First-principles data

tantalum nitride [P6̄2m, No. 189], I trapped at a vacancy of N, I adjacent to 5 Ta and 6 N; r2SCAN meta-GGA; lowest of the three local vibrational mode energies of I (host atoms fixed) 29 meV; energy quantum of the second-highest of the three localised iodine vibrations with the host held fixed 32 meV; ħω_max of the three I modes (fixed host) 36 meV
aluminum [Fm3̄m, No. 225], I trapped at a vacancy, iodine with 12 Al in its first coordination shell; r2SCAN meta-GGA; lowest of the three local vibrational mode energies of I (host atoms fixed) 13 meV; energy quantum of the second-highest of the three localised iodine vibrations with the host held fixed 13 meV; ħω_max of the three I modes (fixed host) 13 meV